Calculated properties

With r²SCAN, we obtain for substitutional S on the Ni sublattice at the Σ9 (221)/[1-10] STGB in CsCl-type NiAl (substituted for Ni where the boundary is most open, one solute atom per 0.74 nm² of grain boundary) (remark: not checked against measurements) a segregation energy relative to a substitutional site in bulk NiAl (negative = favorable segregation) of -0.98 eV.